Calculated properties

- t-HfO2: PBE (remark: doubtful: the result may have an error that comes from the set-up or the analysis) effective mass of electrons 0.87 m0
- ZrO2 (Pca21): PBE (remark: doubtful) effective mass of electrons 1.90 m0
- monoclinic Cd4HfSnO8 (P2/m), at 2.5 GPa: TPSS effective mass of electrons 0.19 m0
- monoclinic ordered WS1.25Se0.75 (Cm), -0.5% uniaxial strain along [001]: GFN1-xTB (tight binding) (remark: doubtful) effective mass of electrons 0.89 m0
- strontianite (SrCO3): GLLB-SC effective mass of electrons 1.43 m0
- spinel MnGa2O4: r2SCAN (remark: not the ground state) effective mass of electrons 0.25 m0
- cubic SnO2 (Fd-3m): optB88-vdW effective mass of electrons 0.24 m0 [measured: SnO2 (P42/mnm): electron mass 0.3 m_e (density-of-states)]
- wurtzite AlN, at 12 GPa: PBE+D3(BJ) effective mass of electrons 0.33 m0
- zinc-blende CdTe: PBE effective mass of electrons 0.06 m0 [measured: electron mass 0.11 m_e (zincblende, 300 K)]
- ordered MoS1.5Se0.5, sheet: PBEsol effective mass of electrons 0.52 m0
- monoclinic ordered CdTe0.5Se0.5 (Cm): r2SCAN+D3(BJ) effective mass of electrons 0.09 m0
- trigonal Li3LaPBi (P3m1): r2SCAN effective mass of electrons 0.42 m0
- monoclinic GeSiN2O (P21): PBE+U effective mass of electrons 0.51 m0
- TiSiN2O (Cc): PBEsol (remark: doubtful) effective mass of electrons 3.86 m0
- trigonal InAl2P2As (P3m1), +1.12% shear strain between [1-100] and [11-20]: PBE+D3(BJ) (remark: doubtful) effective mass of electrons 0.36 m0
- In2SeS (Pmn21): PBE effective mass of electrons 0.35 m0